Simulation summary

r2SCAN + T-matrix and Boltzmann transport run on cubic BAs in F-43m, B-site Sb, neutral charge state (remark: this method missed its lab check; rough, as its electronic state depends on the k-points; rough, as an atom is too loosely held to be harmonic) finished: threshold defect concentration (10% decrease in lattice thermal conductivity κ_lat, 300 K) = 4e+17 cm⁻³, threshold defect concentration (50% decrease in lattice thermal conductivity κ_lat, 300 K) = 4e+18 cm⁻³
PBEsol + Landauer transport run on Cl occupying Si sites at the (131) twin plane in C54 TiSi2, areal solute density 2.74 atoms/nm², lattice parameters ordered a < b < c (remark: the same calculation in r2SCAN missed its lab check on pure metals' clean boundaries; may not be converged) finished: ΔRA relative to the clean boundary = -0.060 fΩ m², resistance-area product = 1.86 fΩ m², average reflection probability R = 53.6 %, area-normalized Landauer conductance = 0.2889 ×10¹⁵ S/m²
HSE run on an interstitial H2 molecule in amorphous In-Zn oxide (In:Zn = 2:1) (remark: a learned potential made the glass; not checked against measurements; only 4 of 8 sites gave a value) finished: standard deviation over sites beside voids of the lowest single-hop barrier (charge 0, from one H on metal and a hydroxyl to H2) = 0.32 eV, spread (1σ) over sites adjacent to voids in the lowest elementary-step barrier for H2 cleavage into one cation-bound H and a hydroxyl at charge 0 = 0.11 eV, σ(min. single-hop Ea) over void-adjacent sites (H2 migration, q = 0) = 0.31 eV
scalar-relativistic CCSD(T) run on two-atom system of uncharged Al and Y in free space, lowest-energy electronic solution found, vs. two non-interacting atoms (remark: not checked against measurements) finished: interatomic potential energy U(r) at r = 0.6 Å = 584.5 eV, interatomic potential energy U(r) at r = 0.7 Å = 351.3 eV, interatomic potential energy U(r) at r = 0.8 Å = 228.0 eV, interatomic potential energy U(r) at r = 0.9 Å = 156.1 eV, interatomic potential energy U(r) at r = 1 Å = 108.0 eV, interatomic potential energy U(r) at r = 1.1 Å = 74.54 eV
HSE06 on r2SCAN geometries run on low-density amorphous structure of InGaZnO4 at 5.24 grams per cubic centimetre, O atom (bonded to 1 In, 1 Ga and 2 Zn; 3.01 Å from the defect) at interstitial H (charge -1; as H on metal; nearest metals In at 1.9 Å, In at 2.1 Å, Ga at 3.1 Å, Ga at 3.1 Å and Zn at 3.4 Å) (remark: such values missed their lab check; a learned potential made the glass; usually not the lowest form at this charge) finished: electric quadrupole coupling constant C_Q of the O-17 nucleus = 2.15 MHz
ωB97M-V//ωB97X-D3(BJ) run on O-atom loss on electron ionization of gaseous TeO2F2 (products: TeOF2⁺ + O + 2 e⁻) (remark: not checked against measurements; unsure, as CCSD(T) disagrees) finished: thermodynamic energy threshold E_thr at 0 K = 12.72 eV
LAK on r2SCAN geometries run on Zr-doped ZnO (P63mc, 2.78% of Zn sites substituted, 1.2×10²¹ cm⁻³), periodically repeated neutral dopants, lattice constants fixed at the undoped r2SCAN values, no SOC (remark: the same calculation in HSE06 missed its lab check) finished: Drude effective mass in the c direction of the dopant-free host with the same number of electrons in rigid bands = 0.549 mₑ, m*_opt ⊥ c (undoped host, rigid bands, same n) = 0.567 mₑ
B2GP-PLYP-D3(BJ)//ωB97X-D3(BJ) run on gaseous Rh(C5Me5)(CO), name: carbonyl(pentamethylcyclopentadienyl)rhodium (remark: not checked against measurements; lacks the spin-orbit correction) finished: vertical photodetachment energy of the anion = 1.77 eV